Crystal; Case; Theory; Remark; Result
gaseous Ru(NMe2)⁺; quintet, cation of: (dimethylamido)ruthenium; PBE0-D3(BJ)//ωB97X-D3(BJ); "the triplet is spin-contaminated, so the true gap may differ much; a ground state's spin is unsure"; electronic energy of the triplet relative to the quintet 0.04 eV
A15 V3Sb; crystal structure from r2SCAN; r2SCAN + SOC + Boltzmann transport with a constant relaxation time; the same calculation in r2SCAN missed its lab check on Hall coefficients for a constant mean free path; ordinary weak-field Hall coefficient at 295 K (negative if electron-like) 5.30 ×10⁻¹⁰ m³/C
monoclinic (P21/c) Hf0.5Zr0.5O2 with Ga on 6.25% and Sc on 6.25% of cation sites and compensating vacancies on 3.12% of O sites; fully relaxed, single Hf14Zr14Ga2Sc2O62 SQS; LDA; not checked against measurements; "shortest edge of the pseudocubic cell 5.050 Å; middle edge of the pseudocubic cell 5.133 Å; longest edge of the pseudocubic cell 5.212 Å"
Hf0.5Zr0.5O2 with the monoclinic P21/c structure, Y acceptors on 6.25% of the cation sublattice, O-site vacancies (1.56%) providing charge compensation; +3% biaxial strain relative to the polar phase's (111) plane, lowest-energy orientation for this phase, one Hf15Zr15Y2O63 SQS cell; PBEsol; not checked against measurements; energy relative to the polar Pca21 film -44.0 meV per formula unit
thermally driven ALD of RuSi (pulse order: RuF5, SiHCl3, H2) on the CsCl-type RuSi(110) surface terminated by ruthenium and silicon; doses: 10 Pa for 2 s then 100 Pa for 10 s then 100 Pa for 10 s, with 5 s purges; a mean-field microkinetic model on RPBE//rev-vdW-DF2 (worse than guessing on published processes); "this model missed its lab check; some by-products' volatility is assumed; saturation is unsure, as dense layers rebuild the surface; no growth of RuSi; that may be false, as this functional puts deposition too far uphill; not yet steady"; "net Ru growth per cycle (100 °C) 0.00 atoms/nm²; net Si growth per cycle (100 °C) 0.00 atoms/nm²"
Ga-Zn-O in the amorphous phase (Ga:Zn at. ratio 5:1); "Ga atom (bonded to 4 O; 3.49 Å from the defect) at an O vacancy holding one H (charge +1; as H on metal; the missing O was bonded to 3 Ga; nearest metals Ga at 1.7 Å, Ga at 1.8 Å, Ga at 2.2 Å, Ga at 3.5 Å and Ga at 3.5 Å)"; r2SCAN; "not checked against measurements; a learned potential made the glass; without the cell's charged background, about 0.2 eV higher per unit of positive charge; with the core hole its sign may differ"; "initial-state Ga 1s binding-energy shift (relative to its element's mean in the defect-free film) 0.48 eV; initial-state Ga 1s binding-energy shift (relative to the same atom without the defect) 0.14 eV"
dissociative electron attachment to gas-phase S(OH) giving S⁻ + OH; -; r2SCAN-D4//ωB97X-D3(BJ); not checked against measurements; thermochemical threshold energy at 0 K 1.18 eV
free pair of neutral beryllium and neon atoms; zero of energy at infinitely separated atoms, lowest electronic state obtained; scalar-relativistic ωB97M-V; not checked against measurements; "interaction energy (0.25 Å apart) 639.3 eV; interaction energy (0.3 Å apart) 440.6 eV; interaction energy (0.35 Å apart) 323.2 eV; interaction energy (0.4 Å apart) 248.1 eV; interaction energy (0.45 Å apart) 191.2 eV; interaction energy (0.5 Å apart) 144.9 eV"